{"compound": "ordered CuAl0.5Ga0.5Se2", "space_group": "I-4, #82", "system": "neutral gallium antisite on the aluminum site, 40-atom simulation cell", "method": "PBE", "mean outward NN displacement Δr around the defect [angstrom]": 0.032, "largest displacement magnitude among host-lattice atoms [angstrom]": 0.033}
{"compound": "WMo2S6", "space_group": "Cm", "system": "V substituting for Mo (site 2 of 2), 1 in 6", "method": "LDA", "calculated largest gap near EF [eV]": 0.648, "calculated occupied-unoccupied gap [eV]": 0.000}